Calculations on the reaction of H3O⁺(aq) with the Sc2O3 model cluster Sc(OH)F(H2O)-OSc(OH)2(H2O) that hydrolyzes the Sc–O bond (3 further explicit waters, etchant at 1 mol/L, hydrolysis) with ωB97M-V/SMD//B3LYP-D4 (remark: this method missed its lab check; includes the metal's uptake of water; the metal may hold too few waters; forms with a further bridge, which can be much lower, were left out) yield a relative electronic energy of the pre-reactive complex (separated reactants set to zero) of -202.6 kJ mol⁻¹, an electronic barrier to Sc–O bond scission measured from the separated reactants of -152.0 kJ mol⁻¹ and an electronic energy of the product complex relative to the isolated reactants of -154.1 kJ mol⁻¹.
Calculations on the wet-etch step in which aqueous OH⁻ breaks the In-O bond of the In2O3 cluster model In(OH)2(H2O)-OIn(OH)2(H2O) (3 further explicit waters, etchant at 1 mol/L, hydrolysis) with ωB97M-V/SMD//B3LYP-D4 (remark: this method missed its lab check; includes the metal's uptake of water; the metal may hold too few waters; forms with a further bridge, which can be much lower, were left out) yield a relative electronic energy of the pre-reactive complex (separated reactants set to zero) of -149.8 kJ mol⁻¹, an electronic barrier to In–O bond scission measured from the separated reactants of -117.3 kJ mol⁻¹ and an electronic energy of the product complex relative to the isolated reactants of -118.1 kJ mol⁻¹.
With ωB97M-V/SMD//B3LYP-D4, we obtain for V–O bond cleavage in VO(OH)2-OVO(OH)2 (a cluster model of V2O5) by HF together with H3O⁺ in aqueous solution (3 further explicit waters, etchant at 1 mol/L, its parts already together, a path on which the metal first binds the new group) (remark: this method missed its lab check; includes the metal's uptake of water; the metal may hold too few waters; forms with a further bridge, which can be much lower, were left out) a relative electronic energy of the pre-reactive complex (separated reactants set to zero) of -53.8 kJ mol⁻¹, an electronic energy of the first transition state (V–F bond formation with hydrogen transfer) with respect to the isolated reactants of -29.0 kJ mol⁻¹, a relative electronic energy of IM1 with the bond uncleaved and a new non-water group on the metal center (separated reactants as zero) of -76.9 kJ mol⁻¹, an electronic energy of the hydrogen-transfer transition state (TS2) referenced to the infinitely separated reactants of -41.9 kJ mol⁻¹, a ΔE_elec (separated reactants → Int2, bond intact, new metal-bound group other than H2O) of -48.4 kJ mol⁻¹ and a ΔEel of the V–O bond-breaking transition state TS3 vs. separated reactants of -32.9 kJ mol⁻¹.
With ωB97M-V/SMD//B3LYP-D4, we obtain for the aqueous cleavage of the Ge-Si bond of Ge(OH)3-SiH3 (a cluster model of SiGe) by OH⁻ (3 further explicit waters, etchant at 1 mol/L, associative path) (remark: this method missed its lab check) a relative electronic energy of the pre-reactive complex (separated reactants set to zero) of -72.3 kJ mol⁻¹, an electronic energy of TS1 (Ge–O bond formation) relative to the isolated reactants of -43.1 kJ mol⁻¹, an electronic energy of INT1 (adduct) relative to the isolated reactants of -72.9 kJ mol⁻¹, an electronic energy of the germanium–silicon bond cleavage transition state (TS2) referenced to the infinitely separated reactants of 9.7 kJ mol⁻¹, an Eel(INT2, bond cleaved, new group on the center) − Eel(separated reactants) of 3.5 kJ mol⁻¹ and an electronic energy change from the separated reactants to transition state 3 (hydrogen transfer) of 19.0 kJ mol⁻¹.
Calculations on the aqueous-phase attack of the OH⁻ ion that cleaves the Si–N bond of Si(NH2)2(OH)-NHSiH3 (a cluster representing silicon nitride) (1 further explicit water, etchant at 1 mol/L, associative path) with ωB97M-V/SMD//B3LYP-D4 (remark: this method missed its lab check; with so few waters the separated reactants lie too high, so the etchant seems too reactive) yield a relative electronic energy of the pre-reactive complex (separated reactants set to zero) of -64.1 kJ mol⁻¹, an electronic energy of TS1 (Si–O bond formation) relative to the isolated reactants of -11.1 kJ mol⁻¹, an electronic energy ΔE of the addition intermediate referenced to the free reactants of -56.3 kJ mol⁻¹, an electronic energy change from the separated reactants to the second transition state, in which the Si–N bond is cleaved and 2 H transfers take place of -14.0 kJ mol⁻¹ and an electronic energy of the product complex relative to the isolated reactants of -85.5 kJ mol⁻¹.
With ωB97M-V/SMD//B3LYP-D4, we obtain for the aqueous cleavage of the Si-O bond of Si(OCH3)2(CH=CH2)-OCH3 by acid hydrolysis with H3O⁺ (3 further explicit waters, etchant at 1 mol/L, associative path) (remark: this method missed its lab check; probably too high, as the hydronium must stay beside the bond) a relative electronic energy of the pre-reactive complex (separated reactants set to zero) of -49.0 kJ mol⁻¹, an electronic energy of the first transition state (Si–O bond formation with hydrogen transfer) with respect to the isolated reactants of 8.6 kJ mol⁻¹, an electronic energy ΔE of the addition intermediate referenced to the free reactants of -6.2 kJ mol⁻¹, an electronic energy of TS2 (Si-O bond cleavage and H transfer) relative to the separated reactants of -1.9 kJ mol⁻¹ and an electronic energy of the product complex relative to the isolated reactants of -49.6 kJ mol⁻¹.
With ωB97M-V/SMD//B3LYP-D4, we obtain for the W–O bond-breaking reaction in the etching of WO3 by aqueous HF2⁻ with NH4⁺, modeled by the WO2(OH)-OWO2OH cluster (3 further explicit waters, etchant at 1 mol/L, its parts already together, a path on which the metal first binds the new group) (remark: this method missed its lab check; includes the metal's uptake of water; the metal may hold too few waters; forms with a further bridge, which can be much lower, were left out) a relative electronic energy of the pre-reactive complex (separated reactants set to zero) of -116.8 kJ mol⁻¹, an electronic energy of TS1 (W–F bond formation) relative to the isolated reactants of -71.5 kJ mol⁻¹, a relative electronic energy of IM1 with the bond uncleaved and a new non-water group on the metal center (separated reactants as zero) of -118.8 kJ mol⁻¹, an electronic energy of the second transition state relative to the separated reactants (W-F forms and H transfer) of -108.0 kJ/mol, a ΔE_elec (separated reactants → Int2, bond intact, new metal-bound group other than H2O) of -159.0 kJ mol⁻¹ and a ΔEel of the W–O bond-breaking transition state TS3 vs. separated reactants of -107.3 kJ mol⁻¹.
Calculations on cleavage of the Si–O bond in Si(CH3)3-OSiH3, a molecular model of low-k organosilicate glass, by aqueous H3PO4 (3 further explicit waters, etchant at 1 mol/L, direct path with no adduct) with ωB97M-V/SMD//B3LYP-D4 (remark: this method missed its lab check) yield a relative electronic energy of the pre-reactive complex (separated reactants set to zero) of -31.6 kJ mol⁻¹, an electronic energy of the transition state relative to the separated reactants (Si-O forms, Si-O breaks and 3 H transfers) of 49.1 kJ/mol and an electronic energy of the product complex relative to the isolated reactants of -45.5 kJ mol⁻¹.